| Crystal | System | Theory | Remark | Result |
|---|---|---|---|---|
| the gas-phase reaction Mg(C5Me5)2 → Mg(C5Me5) + C5Me5 | - | ωB97M(2)//PBE0-D3(BJ) | not checked against measurements | DH_298 (bond dissociation enthalpy) 308.7 kJ/mol |
| hydrogen-passivated Si(100)-2×1 surface with one H bonded to each dimer Si atom | reaction Si-H* + SiH3(NSi2H6) → Si-SiH3* + disilazane (ligand exchange on a hydrogen-ended surface), 1.18 nm² cell | HSE06-D3(BJ)//r²SCAN+rVV10 | not checked against measurements | energy of adsorption of the unreacted species (exothermic taken as negative) -0.64 eV; E(separated products) − E(separated reactants) 0.06 eV; energy of reaction with all products still adsorbed, relative to the isolated reactants -0.34 eV; ΔE for desorption of the volatile product 0.40 eV |
| elementary step AlH(CH3)2Cl* + Ti(CH3)Cl2* → Al(CH3)2Cl* + TiH(CH3)Cl2* on the Al-terminated (110) surface of γ-TiAl | - | harmonic transition-state theory on rev-vdW-DF2 | this method missed its lab check on barriers; the saddle is only one stage's, and another may be higher; the barrier may be far too high, as the path may not begin at the reactant's lowest pose; the path may not begin at the reactant's pose; DFT didn't follow the whole path | common logarithm of the rate constant of the back reaction in s⁻¹ per site, at 300 °C and unit coverages 5.3 |
| interstitial O at the L1_2 Al3Sc Σ5 (210)[001] symmetric tilt grain boundary | 0.89 solute atoms per nm² | LAK + Landauer transport | the same calculation in r2SCAN missed its lab check on pure metals' clean boundaries; may not be converged | change in specific resistance relative to the clean grain boundary 0.26 fΩ m²; ASR (area-specific resistance) 1.82 fΩ m²; average probability of electron reflection 51.2 %; conductance per area from the Landauer formula 0.2806 ×10¹⁵ S/m² |
| rutile TiO2 with 1 Al for Ti and 1 interstitial H in 8 formula units | lowest arrangement found, (110) film clamped to the lattice of IrO2, space group P1 | r²SCAN+rVV10 | not checked against measurements | O contribution to the valence band maximum 0.99; normalized projection of the CBM onto Ti atoms 0.95; normalized projection of the CBM onto O atoms 0.05 |
| gaseous (COF)2 | name: oxalyl fluoride | CCSD(T)//ωB97X-D3(BJ) | - | vertical ionization energy 12.58 eV; adiabatic ionization energy (AIE) 12.14 eV; EA (adiabatic) 1.34 eV |
| amorphous HfO2 with 6.7 OH per nm² | HfCl4 adsorbed on a full inhibitor layer of 3-hexyne (bound by hexyne + H* → C6H11*; 2.5 per nm²), 1.19 nm² cell | transition-state theory on r²SCAN+rVV10 | not checked against measurements; one patch of a glass that a learned potential made; with estimated vibrations | Arrhenius parameter Ea of molecular desorption at 250 °C 1.52 eV; log10 of the pre-exponential for desorption of the adsorbed molecule without reaction, in s⁻¹, at 250 °C 17.3; log10 of the rate constant for non-dissociative desorption in s⁻¹ at 150 °C -0.7; log10 of the rate constant for non-dissociative desorption in s⁻¹ at 250 °C 2.7; log10 of the rate constant for non-dissociative desorption in s⁻¹ at 350 °C 5.1 |
| H interstitial near the SiO2–Si(111) interface | 0.1 Å into the amorphous SiO2 from interface 2, bonded to 2 Si at charge +1, bonded to 1 Si at charge -1 | DFT (r2SCAN) | one site in one model; a metastable level in HSE06; the same calculation in HSE06 missed its lab check | Fermi energy relative to the Si VBM at which charge states +1 and 0 are equally stable 0.65 eV; Fermi energy relative to the Si VBM at which charge states 0 and -1 are equally stable 0.62 eV |
| adsorption system of PH3 on hydroxylated Al2O3(0001) (α phase), 15.3 bridging OH nm^-2 | coverage 0.73 per nm², intact | RPBE-D3//r²SCAN+rVV10 | not checked against measurements | electronic adsorption energy ΔE_ads, exothermic negative -0.33 eV |
| Rh(cyclo[C(CH2)CHCHCHCH])(chd) adsorbed on Rh(211) | chd: 1,3-cyclohexadiene | rev-vdW-DF2 | a bond is so stretched that an adsorbate may be little more than its pieces | d_min(Rh_ads-Rh_surf) 2.57 Å; d_min(C–Rh), adsorbate C to surface Rh 2.12 Å; longest C–C bond in the adsorbed species 1.53 Å; adsorbate Rh–C bond length 2.12 Å |
| additional molybdenum atom in the amorphous Mo2C matrix | relaxed from the largest voids, mean over sites | DFT (r2SCAN) | this method missed its lab check; a learned potential made the glass; other atoms move most in some hops; single hops understate the barrier to diffusion | minimum migration energy for one hop 2.57 eV; solution energy at the transition state of the lowest-barrier hop (bulk Mo reference) 3.56 eV |
| Si0.5Ge0.5(100)-(2×1) slab with every dimer atom bonded to a single Cl | etch step Cl(g) → Cl (on its neighbour Si), with the surface's Ge-Si parted (the first reaction of Cl• near the Ge-Si dimer bond of (*Si)2(*SiCl)GeCl), at a site where one Si atom starts bonded to Cl at 2.04, Ge at 2.38, Ge at 2.39, Ge at 2.46 Å, 1.22 nm² cell | RPBE//r²SCAN+rVV10 | not checked against measurements; one random arrangement of the alloy; without the halogen atom's spin-orbit coupling | adsorption energy of the unreacted molecule (negative = exothermic) -0.08 eV |
| SiCl2N(CH3)2 on a C54 TiSi2(131) surface terminated by both Si and Ti atoms (indexed with a < b < c) | - | RPBE//rev-vdW-DF2 | the same calculation in rev-vdW-DF2 missed its lab check; some starts fell apart, so it may be short-lived | E_f vs. CH4(g), NH3(g), SiH4(g), HCl(g) and H2(g) -0.31 eV |
| IrSi(011) surface step from NH2* + O* to NH* + OH* (terminating layer Si, crystal axes b < a < c) | - | rev-vdW-DF2 | this method missed its lab check; a lower minimum lies just before the saddle | activation energy Ea (reference: reactants adsorbed separately) 0.06 eV |
| layered hexagonal (held flat) GaN with Mg on 2.08% of the cation sites and O on 2.08% of the anion sites | stress-free, one quasi-random Ga47MgN47O cell | DFT (PBEsol) | not checked against measurements | unit-cell dimension a 3.311 Å; c-axis length 4.716 Å |
| F substituting for O in a stack of amorphous SiO2 sandwiched between Mo(110) electrodes, with 1.8 nm⁻² of excess O | 9.1 Å from the electrode's outer plane at interface 1, in the amorphous SiO2, at a site bonded to 2 Si, 8.9×10¹³ per cm² | hybrid DFT (HSE06) | one site in one model; includes a wider rearrangement of the stack; a lone defect's would differ; not checked against measurements | E^f at EF of the metal electrode, vs. F2 and O2 molecules 2.32 eV |